Crystal, Case, Method, Remark, Shortest Cl–Rh interatomic distance [Å], Cl solute Bader net charge [e], Normal expansion relative to the clean grain boundary [Å]
Cl at the Σ7 (321)[-111] symmetric tilt grain boundary in fcc Rh, "substituting for Rh, 3.7 solute atoms per nm²", r²SCAN, the solute changed the boundary's structure, 2.34, -0.41, 0.13